Simulation summary

According to HSE06@PBE, Be3Cd3S5Se (P3m1, trigonal) (+2% uniaxial strain along [0001]) has a computed smallest direct gap of 2.374 eV.